Calculated properties

Q: What does the RPA on a reaction (on r2SCAN's orbitals) give for calcite-type cobaltous carbonate (reaction: cathode_Li)?
A: The average potential for lithium uptake down to 1.5 V in the random phase approximation is 2.64 V.

Task: estimate the the RPA on a reaction (on r2SCAN's orbitals, with some energies from r2SCAN+U) result for cubic CaFe3Ti4O12 (Im-3, no. 204) (remark: from its rivals).
Answer: average potential for lithium uptake down to 1.5 V in the random phase approximation 2.24 V